DFT results

r2SCAN meta-GGA gives monoclinic Ag2Au2Ga3 [C2/m, No. 12] a Ga 4p orbital occupancy per atom of 2.3 and a centre of gravity of the occupied Ga 4p states with respect to the Fermi energy of -3.84 eV.
r2SCAN+rVV10 gives Tl2Ag2TiS4 [P42/mcm] an E above hull of 0.0 meV/atom, a cohesive energy of 3.86 eV/atom, a mass density of 5.98 g/cm³ and an energy of formation including the spin-orbit interaction of -0.684 eV/atom.